Calculated properties

Calculations on HfTaC₂ (Pmmn) with GGA-PBEsol yield a volume per atom of 11.5 Å³ per atom.

With r2SCAN meta-GGA, we obtain for VFeRhPt (Pmmm) (-0.5% uniaxial deformation along [001]) (remark: doubtful) a density of states within about 0.2 eV of the Fermi energy of 0.503 states/eV per atom, a mean magnitude of the group velocity on the Fermi surface of 3.964 10⁵ m/s, a spin polarization ratio near the Fermi energy of -74.69 %, a maximum atom-resolved spin moment of 3.138 Bohr magnetons, a total energy per atom referenced to zero strain of 0.202 meV per atom and a stress along the uniaxial loading direction (positive for tension) of -1.049 GPa.